Ca5Hg3 [No. 140] was studied in r2SCAN meta-GGA, where its density equals 5.44 g/cm³, its energy relative to the most stable decomposition products equals 8 meV/atom, its cohesion energy equals 1.96 eV per atom and its DOS at the Fermi level equals 0.79 per eV per atom.

Within r2SCAN meta-GGA, CuAlTe2 [I-42d] is found to have a mean atomic volume of 27.4 Å³/atom.